First-principles data

According to r²SCAN, tetragonal VBO4 in I-4, #82 has a C11 of 68.2 GPa, a C12 of -34.8 GPa, a C13 of 12.1 GPa, a C33 of 100 GPa, a C44 of 13.6 GPa and a C66 of 32.8 GPa.
At the r2SCAN+U level, CaTi4O8 in C2/m shows a C44 of 32.1 GPa, a C55 of 27.7 GPa, a C66 of 109 GPa, a C15 of 0.9 GPa, a C25 of -4.9 GPa and a C35 of 1.8 GPa.